First-principles data

niobium(IV) selenide (NbSe2) (space group P6_3/mmc, no. 194), Ge(Nb) defect (site 1 of 2), substitution level 1/12 / r²SCAN+D3(BJ) / density of states within about 0.4 eV of the Fermi level 0.578 states/eV per atom
GaTaV2 (space group P4/mmm, no. 123), Pb(Ga) defect, substitution level 1/8 / HSE06 / density of states within about 0.4 eV of the Fermi level 0.597 states/eV per atom